DFT results

β-Si3N4, B–C defect pair (B_Si–C_N), charge -1, spin 1/2, on the N site with 3 Si at a mean 1.73 Å, about Cs symmetry, nucleus: N with 3 Si at 1.73 to 1.75 Å, 2.95 Å from the atom with the most spin, mean of 2 alike by HSE → ¹⁴N A-tensor eigenvalue of smallest magnitude 2.29 MHz, principal component of A(¹⁴N) with the second-largest magnitude 2.34 MHz, largest-magnitude principal component of the nitrogen-14 hyperfine interaction 4.54 MHz, core-polarization correction to the ¹⁴N Fermi-contact hyperfine coupling -0.51 MHz
wurtzite GaN (space group P63mc, #186), As atom occupying a Ga lattice site (As_Ga), charge +1, spin 1/2, about C3v symmetry, nucleus: N with 3 Ga at 1.93 Å and 1 As at 2.16 Å, with the most spin by HSE (remark: this charge is never the stable one) → ¹⁴N A-tensor eigenvalue of smallest magnitude 85.9 MHz, principal component of A(¹⁴N) with the second-largest magnitude 85.9 MHz, largest-magnitude principal component of the nitrogen-14 hyperfine interaction 138 MHz, core-polarization correction to the ¹⁴N Fermi-contact hyperfine coupling -16.7 MHz
Si2N2O (space group Cmc21), vacancy of O, charge -1, spin 1/2, about C1 symmetry, nucleus: N with 3 Si at 1.72 to 1.79 Å, 1.79 Å from the atom with the most spin by HSE → ¹⁴N A-tensor eigenvalue of smallest magnitude 17.1 MHz, principal component of A(¹⁴N) with the second-largest magnitude 17.3 MHz, largest-magnitude principal component of the nitrogen-14 hyperfine interaction 19.1 MHz, core-polarization correction to the ¹⁴N Fermi-contact hyperfine coupling 0.04 MHz
wurtzite AlN (space group P63mc, #186), P atom occupying a N lattice site (P_N), charge +1, spin 1/2, about C3v symmetry, nucleus: N with 4 Al at 1.85 to 1.91 Å, 3.11 Å from the atom with the most spin, mean of 3 alike by HSE → ¹⁴N A-tensor eigenvalue of smallest magnitude 3.15 MHz, principal component of A(¹⁴N) with the second-largest magnitude 3.20 MHz, largest-magnitude principal component of the nitrogen-14 hyperfine interaction 13.9 MHz, core-polarization correction to the ¹⁴N Fermi-contact hyperfine coupling -3.45 MHz
monoclinic HfO2 (space group P21/c, #14), F–N defect pair (F_O–N_O), charge +1, spin 1/2, on the O site with 3 Hf at a mean 2.08 Å and the O site with 3 Hf at a mean 2.08 Å, about C1 symmetry, nucleus: N with 3 Hf at 2.10 to 2.18 Å, part of the defect and with the most spin by HSE (remark: this charge is never the stable one) → ¹⁴N A-tensor eigenvalue of smallest magnitude -19.4 MHz, principal component of A(¹⁴N) with the second-largest magnitude -20.1 MHz, largest-magnitude principal component of the nitrogen-14 hyperfine interaction 88.8 MHz, core-polarization correction to the ¹⁴N Fermi-contact hyperfine coupling -36.3 MHz
h-BN (space group P63/mmc, #194), vacancy–H defect pair (V_B–H_i), at the measured lattice, charge -1, spin 1/2, about C2v symmetry, nucleus: N with 3 B at 1.43 to 1.47 Å, 2.45 Å from the atom with the most spin, mean of 2 alike by HSE → ¹⁴N A-tensor eigenvalue of smallest magnitude 5.79 MHz, principal component of A(¹⁴N) with the second-largest magnitude 5.83 MHz, largest-magnitude principal component of the nitrogen-14 hyperfine interaction 9.73 MHz, core-polarization correction to the ¹⁴N Fermi-contact hyperfine coupling -1.10 MHz
α-quartz SiO2 (space group P3221, #154), N–P defect pair (N_O–P_Si), charge +1, spin 1/2, about C1 symmetry, nucleus: N with 1 P at 1.62 Å and 1 Si at 1.75 Å, part of the defect and with the most spin by HSE → ¹⁴N A-tensor eigenvalue of smallest magnitude -12.9 MHz, principal component of A(¹⁴N) with the second-largest magnitude -13.8 MHz, largest-magnitude principal component of the nitrogen-14 hyperfine interaction 106 MHz, core-polarization correction to the ¹⁴N Fermi-contact hyperfine coupling -39.2 MHz